DFT results

Sr2ZrPbO6 (Amm2)
functional: HSE06 hybrid DFT
calculated smallest direct gap: 2.368 eV

GeSb2Se4, sheet
functional: DFT (PBE)
remark: doubtful
vacuum work function: 4.8 eV

LiInPI (#160), under 1 GPa pressure
functional: HSE06@PBE
calculated energy band gap: 1.2 eV

SrZrTe6 (strontium zirconium telluride), two-dimensional (2D) nanosheet, +1.2% in-plane biaxial strain
functional: DFT (PBEsol)
remark: doubtful
vacuum work function: 4.4 eV

WTaSe3Te (P3m1), -2.4% uniaxial strain along [11-20]
functional: PBE+D3(BJ)
V/N: 21 Å³/atom

1T-CrS2, under uniaxial strain of +2.4% in the [1-100] direction, other dimensions fixed
functional: rev-vdW-DF2
avg. NN distance rNN: 2.345 Å
shortest bond length from Cr to its first coordination sphere: 2.345 Å
longest Cr–neighbour distance in the first coordination sphere: 2.358 Å

NiRu2Zn (P4/mmm)
functional: r2SCAN meta-GGA
V/N: 13 Å³/atom

CdZn4SSe4 (#160)
functional: Stillinger-Weber (force field)
remark: without LO-TO splitting
ω_max(Γ): 430 cm^-1

paraelectric hexagonal YMnO3 (P63/mmc), +2% biaxial strain in the (10-10) plane
functional: DFT (PBE)
unit-cell parameter c: 11.56 Å
D_calc: 4.909 g/cm^3
shortest bond length from Mn to its first coordination sphere: 1.909 Å
lattice strain Δd/d0 of the (10-10) planes: -2.141 %
expt.: unstrained YMnO3 (hexagonal, P63cm): density 5.14 g/cm³ (single crystal)

intermetallic PdNi (#166)
functional: revTPSS
mean density of states in a window of roughly ±0.2 eV centred on EF: 1.308 states/eV per atom
mean Fermi velocity ⟨vF⟩: 3.220 10⁵ m/s
electron spin polarization in an energy window around EF: -74.28 %
highest spin magnetic moment among all atomic sites: 0.825 Bohr magnetons

Cu3Au-type VPt3, -1.5% (111) biaxial strain, out-of-plane dimension fixed
functional: r2SCAN meta-GGA
remark: doubtful
mean Fermi velocity ⟨vF⟩: 3.142 10⁵ m/s

GaAlO3 (Cm), +3% uniaxial strain along [001], other dimensions held
functional: DFT (PBEsol)
electron band mass: 0.30 mₑ

TiSeTe, two-dimensional (2D) nanosheet
functional: DFT (PBE)
avg. NN distance rNN: 2.630 Å
thickness between the outermost atoms: 3.283 Å
a-axis lattice constant: 3.645 Å
Ti-site bond length averaged over the 6 nearest neighbours: 2.674 Å

FeTeS (Pmn21), +4.5% shear strain between [001] and [100]
functional: DFT (PBEsol)
remark: without LO-TO splitting
ω_max(Γ): 364 cm^-1

ZrTaVSi6 (P2), +0.75% uniaxial strain along [010]
functional: r2SCAN meta-GGA
calculated energy band gap: 0.0 eV

YIn2AlN4 (yttrium indium aluminum nitride) (#6)
functional: LAK
orientationally averaged effective hole mass (harmonic average): 1.496 mₑ

YGa2AlN4 (yttrium gallium aluminum nitride) (#6)
functional: rVV10
electron band mass: 0.17 mₑ

intermetallic BaRu2 (#191)
functional: DFT (PBE)
V/N: 26 Å³/atom

intermetallic Mg2ScV (#47), ferromagnetically ordered
functional: DFT (PBE)
longitudinal wave velocity of the polycrystalline aggregate: 5.759 km s⁻¹
shear sound speed (polycrystalline): 3.196 km s⁻¹
elastic Debye temperature θD: 385.1 K

intermetallic FePtPdNi (#47), ε_biax = -2.4% in the (100) plane
functional: DFT (PBEsol)
mean density of states in a window of roughly ±0.2 eV centred on EF: 0.900 states/eV per atom
electron spin polarization in an energy window around EF: -55.66 %
highest spin magnetic moment among all atomic sites: 3.087 Bohr magnetons
strain energy: 13.42 meV atom⁻¹
direction-averaged in-plane stress σip (positive for tension): -7.195 GPa

ordered WSe0.25S1.75 (#8), ε_biax = -2.4% in the (100) plane
functional: PET-MAD-S 1.6+D3(BJ) (machine-learned potential)
V/N: 18 Å³/atom

CsSbP2O8 (P-3)
functional: HSE06@PBE
calculated smallest direct gap: 5.197 eV

FeNiB2 (iron nickel boride) (#38), +0.75% shear, axes [001] and [010]
functional: DFT (PBEsol)
mean density of states in a window of roughly ±0.2 eV centred on EF: 0.456 states/eV per atom
mean Fermi velocity ⟨vF⟩: 3.008 10⁵ m/s
electron spin polarization in an energy window around EF: 5.86 %
highest spin magnetic moment among all atomic sites: 0.945 Bohr magnetons
strain energy: 0.227 meV atom⁻¹
τ_shear: 1.243 GPa

Cd2SeTe (R-3m)
functional: DFT (PBE)
remark: doubtful: it includes the strain energy of another functional's geometry
E_form: -0.4 eV/atom

Li2VNbO6 (R-3), on the lattice of Li2TaNbO6
functional: r2SCAN meta-GGA
bulk modulus: 109 GPa

ordered In0.5Ga1.5O3 (#146), +2.4% strain applied along the [0001] axis
functional: DFT (PBE)
remark: without LO-TO splitting
ω_max(Γ): 614 cm^-1

zinc-blende ZnSe (F-43m), -2% uniaxial strain along [111]
functional: Stillinger-Weber (force field)
strain energy: 2.186 meV atom⁻¹
uniaxial stress σ (positive in tension): -1.521 GPa

ordered Ge0.5Si0.5O2 (#20)
functional: DFT (PBE)
remark: doubtful
orientationally averaged effective hole mass (harmonic average): 5.186 mₑ

LiInO2 (lithium indium oxide) (#166)
functional: PET-OMAD-S (machine-learned potential)
remark: without LO-TO splitting
ω_max(Γ): 470 cm^-1

InGaCuO4 (R3m), +1% uniaxial strain along [0001]
functional: PW91
mean density of states in a window of roughly ±0.2 eV centred on EF: 0.343 states/eV per atom
electron spin polarization in an energy window around EF: -85.06 %
highest spin magnetic moment among all atomic sites: 0.605 Bohr magnetons

ZrTe5 (zirconium telluride) (#63), +3% strain applied along the [100] axis
functional: PBE+D3(BJ)
longest Te–neighbour distance in the first coordination sphere: 3.504 Å
⟨ε⊥⟩: -0.528 %

Hf2TiSnS8 (hafnium titanium tin sulfide), two-dimensional (2D) nanosheet, uniaxially strained in-plane by +0.5%, normal to a shortest lattice vector
functional: DFT (PBEsol)
remark: doubtful: the differences between the cells may be largely numerical noise or rounding
orientationally averaged effective hole mass (harmonic average): 0.322 mₑ